Calculated properties

WMoO6, sheet, -1% biaxial strain in its plane
functional: r²SCAN
nearest-neighbor distance averaged over all atoms: 1.774 Å
thickness excluding van der Waals radii: 6.415 Å
minimum first-shell coordination distance d$_{min}$ of O: 1.669 Å
d$_{max}$ from O to its first coordination shell: 1.986 Å

Mn$_3$Fe$_6$Ni$_4$Pd$_2$ [P-1], using the Mn$_3$Fe$_6$Co$_2$Ni$_4$ cell parameters
functional: GGA-PBEsol
remark: doubtful
nearest-neighbor distance averaged over all atoms: 2.389 Å
⟨d$_{NN}$⟩ (Pd site, 12-fold coordination): 2.479 Å

Ba$_2$Cd$_2$AsSbF$_2$ [P4mm], using the Ba$_2$Zn$_2$AsSbF$_2$ cell parameters
functional: GGA-PBEsol
nearest-neighbor distance averaged over all atoms: 2.677 Å
⟨d$_{NN}$⟩ (Cd site, 8-fold coordination): 2.918 Å

Zr4Ru2NiGa [R-3m], +1.6% uniaxial strain along [0001], other dimensions held
functional: r²SCAN
nearest-neighbor distance averaged over all atoms: 2.805 Å
minimum first-shell coordination distance d$_{min}$ of Ga: 2.876 Å
d$_{max}$ from Ga to its first coordination shell: 3.286 Å

Ga$_4$BN$_2$As$_3$ [R3m], using the Ga$_4$BN$_2$P$_3$ cell parameters
functional: r²SCAN
nearest-neighbor distance averaged over all atoms: 2.046 Å
avg. 1NN shell distance (As site): 2.262 Å

BaSrZr$_2$O$_6$ [Amm2], +2% (100) biaxial strain, out-of-plane dimension fixed
functional: GGA-PBEsol
nearest-neighbor distance averaged over all atoms: 2.204 Å
minimum first-shell coordination distance d$_{min}$ of Ba: 2.858 Å
d$_{max}$ from Ba to its first coordination shell: 3.154 Å

FeIr4In3 [P4/mmm], +2.4% biaxial strain in the (001) plane, other dimensions held
functional: GGA-PBEsol
nearest-neighbor distance averaged over all atoms: 2.763 Å
minimum first-shell coordination distance d$_{min}$ of Ir: 2.732 Å
d$_{max}$ from Ir to its first coordination shell: 3.055 Å

L12 TiPd$_3$, +2.4% (111) biaxial strain, out-of-plane dimension fixed
functional: r²SCAN
nearest-neighbor distance averaged over all atoms: 2.775 Å
minimum first-shell coordination distance d$_{min}$ of Pd: 2.775 Å
d$_{max}$ from Pd to its first coordination shell: 2.819 Å

Hf4FeCuP2 [Pm], +3% uniaxial strain along [001], other dimensions held
functional: r²SCAN
nearest-neighbor distance averaged over all atoms: 2.488 Å
minimum first-shell coordination distance d$_{min}$ of Hf: 2.588 Å
d$_{max}$ from Hf to its first coordination shell: 3.073 Å

InGa$_2$BP$_4$ [R3m], using the InGa$_2$BAs$_4$ cell parameters
functional: r²SCAN
nearest-neighbor distance averaged over all atoms: 2.325 Å
avg. 1NN shell distance (P site): 2.404 Å

Sr$_2$Ta$_2$O$_7$ (strontium pyrotantalate) [C2/m], using the Sr$_2$Bi$_2$O$_7$ cell parameters
functional: r²SCAN
nearest-neighbor distance averaged over all atoms: 1.996 Å
⟨d$_{NN}$⟩ (Ta site, 4-fold coordination): 1.885 Å

MnFeCo$_2$Ni$_4$ [Pmm2], using the MnFePd$_2$Ni$_4$ cell parameters
functional: r²SCAN
nearest-neighbor distance averaged over all atoms: 2.560 Å
⟨d$_{NN}$⟩ (Co site, 12-fold coordination): 2.586 Å